## monoclinic YScGa$_4$N$_6$ (Cm), +0.8% (100) biaxial strain
PBEsol results
reciprocal of the direction-averaged inverse hole effective mass: 1.377 m_0
energy relative to the unstrained structure: 1.076 meV/atom
⟨σ$_∥$⟩ (tension positive): 1.755 GPa

## orthorhombic AuSi$_2$N$_3$ (Cmc2$_1$), +1.2% (100) biaxial strain
HSE06@PBE results
theoretical minimum direct energy gap: 2.871 eV